DFT results

- LaB2C in R-3m, neutral C-on-B antisite, 48-atom cell, from the pure elements: TM (remark: doubtful: it includes the strain energy of another functional's geometry) energy of formation 0.69 eV
- α-boron, Li at a substitutional site (LiB) (6-fold site), 1 in 48: DFT-LDA (remark: doubtful: it includes the strain energy of another functional's geometry) ΔE_sub 3.83 eV
- ordered AlP0.5As0.5 in R-3m, neutral antisite As on the Al sublattice (AsAl) (next to 6 As), 32-atom cell: r2SCAN meta-GGA average outward displacement of the defect's nearest neighbors 0.041 Å, greatest distance moved by any host atom 0.094 Å
- Sr2Mn3As2O2 in I4/mmm, (100) surface, 3.9 Å film: PBEsol+DMFT theoretical band gap 0.00 eV
- IrPtNi2Al4 in C2/m: mBEEF density of electronic states g(E) within roughly 0.4 eV on either side of the Fermi level 0.435 states/eV per atom
- Pd8ON15 in P1, far pair: GAM (remark: doubtful: it includes the strain energy of another functional's geometry) defect pairing energy (negative when pairing is favourable) -0.233 eV
- Pt5PdCu6 in P2/m, (001) surface, 19.5 Å film: HSE06 hybrid DFT work function φ 5.25 eV
- La2PTe in R3m, neutral P vacancy defect (VP), 28-atom cell, from the pure elements: DFT-LDA (remark: doubtful: it includes the strain energy of another functional's geometry) energy of formation 4.21 eV
- ordered Co2WSi0.5Ge1.5 in Amm2: DFT-LDA density of electronic states g(E) within roughly 0.4 eV on either side of the Fermi level 0.796 states/eV per atom
- Y10In3Sn3 in P-62m, Bi substituting for Sn, 1 in 6: GGA-PBEsol density of electronic states g(E) within roughly 0.4 eV on either side of the Fermi level 0.917 states/eV per atom
- Pd4Sn in Fdd2, (100) surface, 9.6 Å film: HSE06 hybrid DFT (remark: doubtful: it includes the strain energy of another functional's geometry) surface energy per unit area 1.01 J m⁻²
- Nb3Ru in P4/mmm, Mo-on-Nb substitution (MoNb) (next to 8 Nb), 1 in 24: r2SCAN meta-GGA density of electronic states g(E) within roughly 0.4 eV on either side of the Fermi level 0.567 states/eV per atom
- Ca2Ni3CuSi2 in P3m1: HSE06 hybrid DFT density of electronic states g(E) within roughly 0.4 eV on either side of the Fermi level 0.378 states/eV per atom
- HfSeTe in Cm, neutral Se vacancy defect (VSe) (site 3 of 3), 27-atom cell: rVV10 average outward displacement of the defect's nearest neighbors 0.322 Å, greatest distance moved by any host atom 0.325 Å
- Mg14MnGa in P-6m2, neutral antisite Ga on the Mg sublattice (GaMg) (next to 1 Ga, 10 Mg and 1 Mn), 48-atom cell, from the pure elements: MACE-MPA-0 (machine-learned potential) energy of formation -0.27 eV
- 1T-vanadium diselenide, Sc-on-vanadium substitution (Sc_V), 1 in 9: HSE06+D3(BJ) density of electronic states g(E) within roughly 0.4 eV on either side of the Fermi level 0.269 states/eV per atom, degree of spin polarisation around E_F 43.43 %, net spin magnetisation per cell 8.37 Bohr magnetons, maximum local spin moment 1.588 Bohr magnetons